According to ωB97X-D3(BJ), the reactant complex of the gas-phase abstraction Rh(cod)Cp + OH → Rh(cyclo[CH2CH2CHCHCH2CHCHCH])Cp + H2O (doublet; cod: 1,5-cyclooctadiene) has an entropy relative to the separated reactants at 298 K and 1 bar of -139.4 J/(mol K), a rhodium–oxygen interatomic distance for the additional bond joining the reactants of 2.25 Å, a bond order (Mayer) of the additional Rh···O bonding interaction between the reactants of 0.66, a net charge of the first reactant fragment from Hirshfeld population analysis of 0.37 e and a total spin population on the atoms of the first reactant of 0.73.
According to LAK on r²SCAN geometries, a Zn atom (bonded to 3 O; to 4 O without the defect; 2.58 Å from the defect) at an O vacancy holding two H (charge 0; as two H on metals; the missing O was bonded to 1 In, 1 Ga and 1 Zn; nearest metals Zn at 2.6 Å, In at 2.6 Å, Ga at 2.7 Å, Zn at 2.9 Å and Zn at 3.2 Å) in reduced-density amorphous InGaZnO₄ (ρ = 5.53 g cm⁻³) (remark: such values missed their lab check; a learned potential made the glass) has a ⁶⁷Zn C_Q of 46.9 MHz.
At the rev-vdW-DF2 level, the reaction Mo((CH3)3CN)2Cl2(g) + 2 SiH(CH3)3(g) → Mo(s) + 2 SiCl(CH3)3(g) + 2 CH3C(CH2)CH3(g) + 2 H2(g) + N2(g) (remark: this method missed its lab check, putting depositions too far uphill) shows a ZPE-uncorrected reaction energy (electronic energies only) of 0.89 eV, a Gibbs free energy of reaction at 200 °C and 1 bar partial pressure of each gas of -2.24 eV, a Gibbs free energy of reaction at 300 °C and 1 bar partial pressure of each gas of -2.80 eV and a Gibbs free energy of reaction at 400 °C and 1 bar partial pressure of each gas of -3.36 eV.
At the PBE0-D3(BJ) on r²SCAN+rVV10 geometries level, the reaction Hf-O + HF → Hf-F + H-O of one molecule with one Hf-O bond in amorphous HfAl2O5 (at one 2.12 Å bond picked for a low transition state, with the attacked Hf bonded to 6 O, and the leaving O to 2 Al and 1 Hf at angles of 100° and 106° to the bond) (remark: a learned potential made the glass; the molecule falls apart with no barrier; the attacked bond doesn't fully break) shows a calculated Eg (supercell, Γ, product state) of 6.52 eV.